Calculated properties

## monoclinic Sc4GeO8 (No. 12), in the Ga4GeO8 lattice
HSE results
theoretical direct gap Eg,dir: 5.504 eV